First-principles data

Compound & Space group & Case & Functional & Result \\
\hline
MgAl2Se4 & Pc & - & r²SCAN+rVV10 & formation energy -1.1 eV/atom \\
Th$_{2}$Y & P6/mmm & (11$\bar{2}$0)-oriented surface & r²SCAN & work function 3.6 eV \\